First-principles data

r2SCAN+rVV10 gives C₂H₅NaO₆P₂Zn (P2₁/c, #14) an average Bader charge of Na of 0.90 e, an average Bader charge of Zn of 1.38 e, an average Bader charge of H of 0.18 e, an average Bader charge of C of -0.68 e, an average Bader charge of P of 3.66 e and an average Bader charge of O of -1.52 e. DFT-r2SCAN gives RuAgAs (ruthenium silver arsenide) (P4/nmm, #129) an average Bader charge of Ru of -0.08 e, an average Bader charge of Ag of 0.21 e and an average Bader charge of As of -0.14 e. DFT-r2SCAN predicts that GaPu₃S₆ (gallium plutonium sulfide) (Cmc2₁, #36) has an average Bader charge of Ga of 1.31 e, an average Bader charge of Pu of 1.86 e and an average Bader charge of S of -1.15 e. DFT-r2SCAN predicts that Li₃BaReN₃ (lithium barium rhenium nitride) (R-3, #148) has an average Bader charge of Li of 0.87 e, an average Bader charge of Ba of 1.29 e, an average Bader charge of Re of 1.20 e and an average Bader charge of N of -1.70 e.